Nb diffusion along the (10-11)[1-210] symmetric tilt grain boundary in hcp Ru by RPBE (remark: the same calculation in r2SCAN missed its lab check) => energy difference between substitutional Nb and the most stable state of Nb there 0.00 eV, excess energy of the Nb_Ru–V_Ru defect complex over the most favorable Nb state there 1.82 eV